compound  symmetry  case  functional  remark  result
Nb3TaSe2  #99  -1.5% biaxial strain in the (001) plane  HSE06+D3(BJ)  without LO-TO splitting  highest phonon wavenumber at q = 0 (without LO–TO splitting) 279 cm^-1
Zn4S3Se  #115  -  HSE06 hybrid DFT  -  calculated minimum direct energy gap 3.030 eV